- MgNiPdZn in I-4m2: DFT (r2SCAN) average QTAIM charge of Mg 1.59 e, average QTAIM charge of Ni -0.55 e, average QTAIM charge of Pd -1.14 e, average QTAIM charge of Zn 0.10 e